Calculated properties

wurtzite AlN (space group #186), bismuth substituting for aluminum by r2SCAN meta-GGA -> local magnetic moment on the Bi atom in charge state -1, within its PAW sphere 0.35 μB